Relaxed structures from a DFT study of C on O's site next to Ta on Hf's site in HfO2 (Pca21)

They can include metastable forms and reference structures, such as a clean host or a free molecule. Learned potentials proposed many of the starting structures, and made any amorphous part.

A periodic cell (CHf47O95Ta, charge -3), relaxed in DD-r2SCAN (21.2% exact exchange):
144
Lattice="-5.2256 -10.0338 5.043 -5.2256 5.0169 -10.086 5.2256 -5.0169 -10.086" pbc="T T T"
Hf -0.163 -1.092 -17.581
O -1.626 -0.002 -16.539
O -1.413 -4.852 -16.391
O -0.727 -2.217 -15.833
Hf -2.458 -6.211 -15.114
Hf 0.169 -3.843 -15.108
Hf -2.451 -1.164 -15.126
O -1.171 0.236 -13.955
O -1.212 -4.813 -13.858
O -3.825 -0.179 -13.866
O -3.784 -5.194 -13.842
O -4.503 -7.838 -13.548
O -1.858 -7.194 -13.38
O 0.666 -2.886 -13.271
O -4.508 -2.829 -13.323
O -1.917 -2.129 -13.287
Hf -2.842 -8.914 -12.646
Hf -0.204 -6.189 -12.595
Hf -2.779 -3.835 -12.567
Hf 2.426 -3.826 -12.603
Hf -0.178 -1.131 -12.622
Hf -2.747 1.164 -12.637
Hf -5.276 -6.318 -12.478
O -1.297 -9.779 -11.394
O 3.817 -4.849 -11.395
O -1.381 0.209 -11.368
C -3.999 -10.106 -11.273
O -3.56 -7.451 -11.268
O 1.195 -5.218 -11.336
O -4.077 -5.04 -11.346
O -1.423 -4.861 -11.331
O -3.999 -0.177 -11.345
O -3.31 -2.809 -10.754
O -5.921 -2.152 -10.811
O -0.705 -2.156 -10.776
O -3.294 2.142 -10.785
O -5.914 -7.251 -10.677
O -0.74 -7.202 -10.743
O 1.927 -2.881 -10.75
Hf -2.463 -11.119 -10.114
Hf 0.186 -8.895 -10.096
Hf 2.788 -6.187 -10.082
Hf 0.146 -3.854 -10.088
Hf -5.081 -3.826 -10.065
Hf -2.433 -1.141 -10.077
Hf -5.049 1.197 -10.066
Ta -4.658 -8.768 -9.997
Hf -2.461 -6.305 -9.995
O 4.006 -4.806 -8.883
O -1.19 -9.859 -8.834
O -3.868 -5.251 -8.813
O 1.382 -5.226 -8.823
O -6.459 -4.817 -8.823
O -1.232 -4.804 -8.811
O -3.823 -0.182 -8.814
O -6.427 0.175 -8.829
O -1.201 0.204 -8.837
O -3.85 -10.319 -8.704
O 0.672 -7.882 -8.266
O 3.302 -7.224 -8.349
O 0.668 -2.855 -8.278
O -7.124 -2.17 -8.3
O -4.533 2.171 -8.256
O -1.919 -12.201 -8.249
O -7.19 -7.121 -8.205
O -4.529 -2.867 -8.249
O -1.935 -2.142 -8.248
O -1.929 -7.084 -8.127
O -4.636 -7.941 -7.989
Hf -0.185 -11.208 -7.561
Hf 2.445 -8.85 -7.554
Hf -2.802 -8.85 -7.613
Hf -8.013 -3.857 -7.607
Hf -2.786 -3.859 -7.564
Hf 2.426 -3.85 -7.579
Hf -5.397 -1.165 -7.557
Hf -0.171 -1.158 -7.573
Hf -5.418 -6.171 -7.52
Hf -0.161 -6.18 -7.535
Hf -2.801 1.207 -7.54
O -9.227 -5.23 -6.364
O -3.995 -10.25 -6.254
O 1.203 -10.237 -6.291
O -1.384 -9.839 -6.302
O -4.019 -5.199 -6.288
O 1.122 -5.175 -6.28
O -6.632 -4.811 -6.311
O -1.428 -4.808 -6.282
O -4.018 -0.196 -6.299
O -1.402 0.196 -6.323
O -0.723 -12.215 -5.794
O 1.899 -7.869 -5.775
O -8.53 -2.856 -5.84
O 1.899 -2.86 -5.753
O -5.915 -2.163 -5.767
O -0.701 -2.139 -5.752
O -3.278 -7.888 -5.676
O -0.676 -7.164 -5.696
O -5.91 -7.141 -5.676
O -3.31 -2.855 -5.742
O -3.289 2.122 -5.695
Hf 0.163 -13.905 -5.117
Hf -7.673 -6.191 -5.055
Hf -2.456 -1.153 -5.054
Hf -2.414 -11.198 -5.02
Hf -5.018 -8.855 -5.046
Hf 0.166 -8.889 -5.016
Hf -2.433 -6.201 -5.029
Hf -5.065 -3.837 -5.027
Hf 0.145 -3.832 -5.037
O -9.075 -5.216 -3.863
O -3.809 -10.234 -3.765
O -1.176 -9.87 -3.752
O -3.82 -5.207 -3.778
O -6.441 -4.851 -3.814
O -1.211 -4.826 -3.769
O -3.833 -0.217 -3.768
O -1.225 0.195 -3.812
O -1.91 -2.173 -3.259
O -1.882 -12.195 -3.169
O -4.514 -7.892 -3.2
O -7.146 -7.167 -3.221
O -1.907 -7.173 -3.198
O -4.523 -2.869 -3.211
O 0.704 -2.861 -3.231
Hf -0.176 -1.17 -2.559
Hf -2.747 -8.897 -2.509
Hf -5.391 -6.185 -2.533
Hf -0.15 -6.175 -2.521
Hf -2.775 -3.85 -2.52
O -4.022 -10.223 -1.271
O -3.965 -5.242 -1.265
O -1.382 -4.809 -1.255
O -1.414 -9.896 -1.236
O -3.288 -7.894 -0.69
O -5.924 -7.159 -0.735
O -3.323 -2.857 -0.728
O -0.694 -2.16 -0.745
Hf -2.439 -11.237 0.01
Hf -5.068 -8.85 -0.026
Hf -2.433 -6.182 -0.006
O -3.85 -10.231 1.223
O -3.81 -5.206 1.26
O -4.531 -7.875 1.783

A periodic cell (CHf47O95Ta, charge +3), relaxed in r2SCAN:
144
Lattice="-5.2462 -10.0603 5.0588 -5.2462 5.0301 -10.1176 5.2462 -5.0301 -10.1176" pbc="T T T"
Hf -0.102 -1.075 -17.853
O -1.385 0.141 -16.481
O -1.36 -4.833 -16.447
O -2.856 -2.719 -15.727
Hf -2.423 -6.206 -15.17
Ta -2.538 -0.774 -15.192
Hf 0.221 -4.003 -15.115
C -1.513 -2.52 -15.064
O -1.247 0.214 -13.955
O -3.849 -5.253 -13.9
O -1.221 -4.906 -13.852
O -3.84 -0.159 -13.861
O -1.913 -2.248 -13.657
O -1.926 -7.225 -13.352
O -4.515 -2.87 -13.352
O -4.554 -7.92 -13.347
O 0.687 -2.862 -13.349
Hf -2.775 -8.893 -12.645
Hf -0.165 -6.253 -12.6
Hf -5.421 -6.231 -12.637
Hf -2.821 -3.946 -12.615
Hf 2.455 -3.846 -12.63
Hf -0.119 -1.145 -12.642
Hf -2.813 1.256 -12.573
O -4.075 -10.284 -11.384
O -1.423 -9.874 -11.366
O -4.025 -5.241 -11.378
O 1.211 -5.219 -11.365
O -1.418 -4.86 -11.352
O 3.836 -4.819 -11.382
O -4.045 -0.179 -11.367
O -1.412 0.173 -11.422
O -3.334 -2.849 -10.884
O -0.744 -2.196 -10.934
O -3.307 -7.907 -10.824
O -5.958 -7.217 -10.835
O -0.693 -7.208 -10.787
O 1.914 -2.858 -10.816
O -5.959 -2.174 -10.82
O -3.334 2.181 -10.797
Hf -2.454 -11.251 -10.107
Hf 0.18 -8.902 -10.095
Hf -5.019 -8.847 -10.112
Hf -2.447 -6.208 -10.087
Hf 2.782 -6.195 -10.11
Hf -5.081 -3.863 -10.115
Hf 0.146 -3.856 -10.128
Hf -2.471 -1.164 -10.123
Hf -5.099 1.177 -10.113
O -3.843 -10.25 -8.851
O -3.839 -5.224 -8.852
O -6.469 -4.835 -8.864
O 4.021 -4.785 -8.883
O -3.854 -0.173 -8.852
O -6.477 0.204 -8.851
O -1.233 0.206 -8.881
O -1.21 -9.863 -8.836
O 1.399 -5.213 -8.839
O -1.219 -4.834 -8.844
O -1.922 -12.212 -8.282
O -4.535 -7.892 -8.303
O -7.169 -7.175 -8.286
O -1.904 -7.197 -8.274
O -4.53 -2.869 -8.311
O 0.695 -2.846 -8.307
O -7.16 -2.16 -8.298
O -1.914 -2.168 -8.331
O -4.578 2.178 -8.271
O 0.765 -7.89 -8.245
O 3.371 -7.156 -8.236
Hf -0.151 -11.209 -7.57
Hf -2.777 -8.886 -7.577
Hf 2.524 -8.908 -7.641
Hf -5.405 -6.18 -7.592
Hf -0.171 -6.212 -7.601
Hf -8.04 -3.853 -7.601
Hf -2.782 -3.859 -7.583
Hf 2.42 -3.803 -7.637
Hf -5.403 -1.189 -7.593
Hf -0.187 -1.136 -7.61
Hf -2.812 1.182 -7.589
O -4.035 -10.254 -6.328
O 1.248 -10.094 -6.302
O -1.412 -9.857 -6.307
O -9.262 -5.203 -6.328
O -4.014 -5.237 -6.321
O 1.216 -5.231 -6.31
O -6.634 -4.815 -6.33
O -1.386 -4.844 -6.312
O -3.981 -0.254 -6.328
O -1.41 0.213 -6.331
O -0.688 -12.182 -5.758
O -3.294 -7.902 -5.758
O -5.951 -7.199 -5.787
O -0.588 -7.199 -5.751
O -3.301 -2.888 -5.757
O -8.578 -2.818 -5.795
O -5.926 -2.158 -5.755
O -0.695 -2.146 -5.787
O -3.478 2.206 -5.779
O 1.95 -2.937 -5.731
Hf 0.177 -13.877 -5.094
Hf -2.468 -11.225 -5.065
Hf -5.073 -8.868 -5.053
Hf -7.668 -6.182 -5.072
Hf -5.057 -3.865 -5.055
Hf -2.442 -1.183 -5.061
Hf 0.113 -8.916 -4.982
Hf -2.437 -6.204 -5.046
Hf 0.108 -3.806 -5.031
O -3.849 -10.25 -3.8
O -1.221 -9.875 -3.788
O -9.091 -5.216 -3.824
O -3.824 -5.241 -3.79
O -1.203 -4.854 -3.773
O -6.462 -4.844 -3.793
O -3.842 -0.222 -3.768
O -1.234 0.199 -3.794
O -1.934 -12.204 -3.241
O -4.557 -7.899 -3.239
O -7.188 -7.187 -3.243
O -1.904 -7.224 -3.246
O -4.546 -2.889 -3.221
O 0.685 -2.846 -3.224
O -1.912 -2.181 -3.242
Hf -2.809 -8.893 -2.516
Hf -5.426 -6.208 -2.52
Hf -0.181 -6.227 -2.493
Hf -2.792 -3.866 -2.518
Hf -0.182 -1.146 -2.516
O -4.029 -10.28 -1.263
O -1.406 -9.877 -1.266
O -4.045 -5.23 -1.25
O -1.416 -4.844 -1.25
O -3.344 -7.901 -0.717
O -5.996 -7.22 -0.714
O -3.314 -2.869 -0.684
O -0.698 -2.134 -0.678
Hf -2.463 -11.23 0.003
Hf -5.085 -8.897 0.005
Hf -2.468 -6.22 0
O -3.849 -10.251 1.261
O -3.831 -5.233 1.279
O -4.553 -7.882 1.82

A periodic cell (CHf47O95Ta, charge -1), relaxed in r2SCAN:
144
Lattice="-5.2462 -10.0603 5.0588 -5.2462 5.0301 -10.1176 5.2462 -5.0301 -10.1176" pbc="T T T"
Ta -0.097 -1.092 -17.64
O -1.457 0.137 -16.455
O -1.425 -4.869 -16.43
O -0.737 -2.223 -15.96
Hf 0.165 -3.864 -15.171
Hf -2.464 -1.192 -15.176
Hf -2.462 -6.23 -15.148
O -3.836 -5.206 -13.909
O -1.217 -4.833 -13.902
O -3.841 -0.197 -13.905
O -1.221 0.177 -13.916
O -4.517 -7.86 -13.431
O -4.547 -2.857 -13.353
O -1.916 -2.173 -13.366
O -1.915 -7.188 -13.339
O 0.682 -2.872 -13.343
Hf -2.839 -8.957 -12.63
Hf -5.406 -6.223 -12.649
Hf -0.18 -6.214 -12.638
Hf -2.791 -3.858 -12.646
Hf 2.444 -3.857 -12.646
Hf -0.165 -1.167 -12.637
Hf -2.791 1.168 -12.649
C -4.042 -10.338 -11.411
O -1.333 -9.824 -11.386
O -4.037 -5.21 -11.384
O 1.215 -5.222 -11.373
O -1.41 -4.826 -11.374
O 3.84 -4.83 -11.367
O -4.035 -0.187 -11.367
O -1.413 0.196 -11.378
O -5.963 -7.223 -10.87
O -3.331 -7.847 -10.84
O -0.68 -7.17 -10.789
O -3.322 -2.851 -10.824
O 1.917 -2.864 -10.82
O -5.944 -2.16 -10.828
O -0.705 -2.157 -10.811
O -3.325 2.163 -10.821
Hf -2.466 -11.203 -10.134
Hf -5.051 -8.93 -10.133
Hf 0.177 -8.889 -10.118
Hf -2.452 -6.202 -10.116
Hf 2.806 -6.219 -10.094
Hf -5.074 -3.854 -10.122
Hf 0.17 -3.86 -10.118
Hf -2.458 -1.159 -10.101
Hf -5.082 1.191 -10.1
O -1.22 -9.859 -8.852
O -3.837 -5.213 -8.853
O -6.457 -4.845 -8.863
O -3.832 -10.259 -8.787
O 1.419 -5.214 -8.848
O -1.211 -4.822 -8.839
O 4.084 -4.845 -8.809
O -3.833 -0.137 -8.833
O -6.45 0.194 -8.842
O -1.209 0.194 -8.845
O -1.928 -12.225 -8.251
O -4.531 -7.889 -8.281
O 0.685 -7.9 -8.283
O -7.17 -7.198 -8.302
O -1.932 -7.181 -8.284
O 3.29 -7.209 -8.318
O -4.543 -2.852 -8.303
O 0.693 -2.866 -8.29
O -7.166 -2.17 -8.307
O -1.936 -2.154 -8.284
O -4.566 2.246 -8.237
Hf -0.181 -11.233 -7.588
Hf -2.795 -8.881 -7.575
Hf 2.461 -8.88 -7.575
Hf -5.406 -6.21 -7.596
Hf -0.173 -6.206 -7.586
Hf -8.039 -3.866 -7.611
Hf -2.793 -3.857 -7.584
Hf 2.449 -3.857 -7.583
Hf -5.424 -1.173 -7.576
Hf -0.169 -1.171 -7.587
Hf -2.79 1.203 -7.548
O -9.269 -5.225 -6.369
O -4.038 -10.25 -6.294
O 1.2 -10.262 -6.315
O -1.41 -9.859 -6.315
O -4.03 -5.227 -6.323
O 1.195 -5.228 -6.314
O -6.649 -4.834 -6.337
O -1.414 -4.832 -6.313
O -4.041 -0.21 -6.317
O -1.404 0.186 -6.325
O -0.701 -12.216 -5.766
O 1.907 -7.904 -5.761
O -5.938 -7.2 -5.781
O -0.702 -7.193 -5.762
O -8.565 -2.873 -5.803
O -3.324 -2.87 -5.76
O 1.918 -2.874 -5.767
O -5.945 -2.178 -5.764
O -0.7 -2.164 -5.763
O -3.318 -7.898 -5.745
O -3.284 2.084 -5.679
Hf 0.177 -13.92 -5.087
Hf -2.453 -11.234 -5.059
Hf 0.164 -8.899 -5.057
Hf -7.692 -6.202 -5.081
Hf -2.451 -6.204 -5.054
Hf -5.082 -3.865 -5.053
Hf 0.163 -3.859 -5.057
Hf -2.462 -1.169 -5.057
Hf -5.078 -8.885 -5.045
O -9.111 -5.238 -3.884
O -3.834 -10.257 -3.783
O -1.214 -9.873 -3.785
O -3.84 -5.228 -3.793
O -6.472 -4.856 -3.807
O -1.217 -4.836 -3.785
O -3.848 -0.215 -3.783
O -1.221 0.196 -3.794
O -7.162 -7.205 -3.261
O -1.926 -12.236 -3.248
O -4.542 -7.895 -3.231
O -1.922 -7.191 -3.229
O -4.549 -2.881 -3.229
O 0.701 -2.867 -3.238
O -1.925 -2.168 -3.244
Hf -2.789 -8.89 -2.526
Hf -5.415 -6.193 -2.528
Hf -0.165 -6.199 -2.522
Hf -2.791 -3.859 -2.527
Hf -0.172 -1.171 -2.541
O -4.029 -10.255 -1.268
O -1.405 -9.865 -1.262
O -4 -5.238 -1.263
O -1.393 -4.82 -1.251
O -3.317 -7.899 -0.702
O -5.951 -7.2 -0.736
O -3.318 -2.862 -0.716
O -0.691 -2.16 -0.721
Hf -2.441 -11.242 -0.012
Hf -5.08 -8.883 -0.007
Hf -2.449 -6.198 0.002
O -3.841 -10.259 1.242
O -3.831 -5.217 1.267
O -4.548 -7.893 1.805

A periodic cell (CHf47O95Ta, charge -3), relaxed in r2SCAN:
144
Lattice="-5.2462 -10.0603 5.0588 -5.2462 5.0301 -10.1176 5.2462 -5.0301 -10.1176" pbc="T T T"
Hf -0.163 -1.094 -17.638
O -1.633 0.002 -16.587
O -1.423 -4.862 -16.44
O -0.726 -2.22 -15.879
Hf -2.466 -6.228 -15.163
Hf 0.171 -3.852 -15.157
Hf -2.463 -1.169 -15.175
O -1.171 0.239 -14.001
O -3.794 -5.21 -13.885
O -1.213 -4.823 -13.899
O -3.835 -0.18 -13.907
O -4.525 -7.862 -13.588
O -1.869 -7.214 -13.419
O -4.526 -2.836 -13.365
O 0.668 -2.893 -13.312
O -1.926 -2.136 -13.328
Hf -2.855 -8.94 -12.688
Hf -0.182 -1.134 -12.665
Hf -2.759 1.167 -12.679
Hf -0.207 -6.204 -12.636
Hf -2.791 -3.847 -12.607
Hf 2.433 -3.836 -12.644
Hf -5.302 -6.334 -12.523
O -1.308 -9.8 -11.427
O 1.195 -5.234 -11.368
O -4.102 -5.052 -11.384
O -1.433 -4.872 -11.364
O 3.828 -4.861 -11.428
O -4.02 -0.18 -11.378
O -1.389 0.211 -11.404
C -4.017 -10.137 -11.31
O -3.569 -7.473 -11.3
O -0.738 -7.22 -10.773
O 1.935 -2.887 -10.784
O -3.321 -2.816 -10.786
O -5.944 -2.158 -10.845
O -0.706 -2.162 -10.809
O -3.305 2.149 -10.82
O -5.939 -7.275 -10.719
Hf -2.47 -11.146 -10.149
Hf 0.188 -8.918 -10.129
Hf 2.799 -6.203 -10.115
Hf 0.146 -3.864 -10.121
Hf -5.102 -3.835 -10.098
Hf -2.442 -1.144 -10.11
Hf -5.069 1.2 -10.1
Ta -4.678 -8.791 -10.032
Hf -2.465 -6.327 -10.02
O -1.191 -9.884 -8.859
O 4.027 -4.817 -8.908
O -6.448 0.177 -8.855
O -1.201 0.206 -8.864
O -3.878 -5.264 -8.84
O 1.393 -5.241 -8.848
O -6.48 -4.828 -8.849
O -1.231 -4.815 -8.835
O -3.833 -0.184 -8.839
O -3.863 -10.349 -8.733
O 3.313 -7.243 -8.373
O -1.928 -12.234 -8.273
O 0.674 -7.903 -8.291
O -4.548 -2.873 -8.274
O 0.669 -2.862 -8.304
O -7.154 -2.176 -8.325
O -1.945 -2.148 -8.273
O -4.554 2.178 -8.281
O -7.216 -7.143 -8.235
O -1.935 -7.106 -8.148
O -4.647 -7.954 -8.026
Hf -0.186 -11.239 -7.586
Hf -2.812 -8.876 -7.637
Hf 2.454 -8.874 -7.58
Hf -0.161 -6.197 -7.56
Hf -8.045 -3.867 -7.633
Hf -2.798 -3.869 -7.59
Hf 2.435 -3.86 -7.605
Hf -5.418 -1.167 -7.583
Hf -0.173 -1.161 -7.599
Hf -2.814 1.212 -7.565
Hf -5.439 -6.185 -7.546
O -9.266 -5.246 -6.383
O -4.015 -10.277 -6.274
O 1.203 -10.267 -6.309
O -1.393 -9.863 -6.318
O -4.039 -5.214 -6.305
O 1.124 -5.192 -6.296
O -6.662 -4.822 -6.33
O -1.437 -4.818 -6.298
O -4.038 -0.198 -6.316
O -1.413 0.199 -6.341
O -8.562 -2.864 -5.857
O -0.724 -12.248 -5.811
O 1.909 -7.89 -5.794
O -3.321 -2.861 -5.759
O 1.907 -2.868 -5.772
O -5.936 -2.169 -5.784
O -0.702 -2.145 -5.77
O -3.293 -7.906 -5.695
O -5.933 -7.163 -5.697
O -0.678 -7.185 -5.712
O -3.302 2.132 -5.714
Hf 0.163 -13.943 -5.136
Hf -5.037 -8.879 -5.062
Hf -7.702 -6.207 -5.074
Hf 0.145 -3.841 -5.055
Hf -2.465 -1.155 -5.071
Hf -2.423 -11.228 -5.039
Hf 0.168 -8.913 -5.034
Hf -2.441 -6.218 -5.046
Hf -5.083 -3.846 -5.044
O -9.107 -5.233 -3.874
O -3.82 -10.262 -3.776
O -1.174 -9.896 -3.759
O -3.83 -5.223 -3.788
O -6.462 -4.862 -3.824
O -1.211 -4.837 -3.778
O -3.844 -0.22 -3.777
O -1.226 0.198 -3.823
O -1.919 -2.179 -3.268
O -1.893 -12.227 -3.183
O -4.533 -7.911 -3.21
O -7.175 -7.186 -3.231
O -1.916 -7.193 -3.207
O -4.543 -2.876 -3.219
O 0.706 -2.866 -3.241
Hf -0.178 -1.172 -2.569
Hf -2.759 -8.92 -2.519
Hf -5.413 -6.201 -2.544
Hf -0.151 -6.192 -2.531
Hf -2.787 -3.86 -2.53
O -4.044 -10.251 -1.274
O -3.986 -5.258 -1.266
O -1.392 -4.82 -1.256
O -1.428 -9.92 -1.237
O -3.3 -7.913 -0.692
O -5.947 -7.178 -0.737
O -3.334 -2.865 -0.728
O -0.694 -2.166 -0.746
Hf -2.449 -11.268 0.008
Hf -5.088 -8.873 -0.029
Hf -2.442 -6.198 -0.008
O -3.861 -10.26 1.228
O -3.822 -5.221 1.266
O -4.551 -7.896 1.788
